Simulation summary

Calculations on Zr on AlP(110) with r2SCAN with HSE06 band edges (remark: this method failed a lab check: a barrier's change between two contacts on one III–V crystal; this method failed a lab check: a barrier's change between two nitrides or other such compounds on Si or Ge) yield an electron barrier height of 0.51 eV and a hole barrier height of 1.75 eV.
With a dielectric-dependent hybrid + SOC, we obtain for the LaScxIn1−xO3 (x = 0.25)–LaxBi1−xInO3 (x = 0.5) heterointerface grown on La0.5Bi0.5InO3(001) a valence band offset ΔE_v (positive if lower in the second layer) of -0.469 eV, a calculated energy gap of the first layer of 5.431 eV and a calculated energy gap of the second layer of 3.988 eV.
With r²SCAN, we obtain for single-layer MoS2 covered by Hf0.7Ta0.3O2.15 (remark: a learned potential made the glass; this method failed its lab check) a ρ (insulator) of 8.324 g/cm3 and a relative permittivity of the insulating film at optical frequencies of 4.123.
With r2SCAN+rVV10 with HSE06 band edges, we obtain for a Tl(0001) coating on LaPO4(001) an electron barrier height of 2.67 eV.
Calculations on the tetragonal Ca2ZnN2(001)/orthorhombic GeS(001) interface with r2SCAN+rVV10 yield a work of separation of 1.13 J/m2, a shortest nearest-neighbor distance across the interface of 1.86 Å and an interface dipole Δ of -2.51 eV.
Calculations on the tetragonal TiAl(110)/cubic AgBr(100) interface with r2SCAN+rVV10 yield a shortest nearest-neighbor distance across the interface of 2.46 Å and an interface dipole Δ of 0.06 eV.
Calculations on P63/mmc GaSe(0001) on R-3c IrF3(0001) with r2SCAN+rVV10 with HSE06 band edges yield a valence band offset ΔE_v (positive if lower in the substrate) of 0.02 eV and a conduction band offset ΔE_c (positive if lower in the substrate) of -1.42 eV.
Calculations on amorphous Zr0.8Mg0.2O1.54N0.17 on GaN with r²SCAN (remark: a learned potential made the glass) yield a ρ (insulator) of 4.901 g/cm3 and a relative permittivity of the insulating film at optical frequencies of 4.441.